## NbTiSi2 (Immm, orthorhombic), (010) facet, 4.5 Å thick film
PBE results
avg. NN distance r_NN: 2.592 angstrom
film thickness t from the outermost nuclear positions: 2.132 angstrom
shortest interatomic distance: 2.585 angstrom